- MgTi3N4 (Pm-3m): PBEsol magnetization M 0.00 μB per atom
- ordered BaGa0.5Al1.5S4 (Pm): r2SCAN density 3.13 g/cc, energy above the lowest-energy combination of other phases 1 meV atom⁻¹, cohesive energy per atom 4.59 eV per atom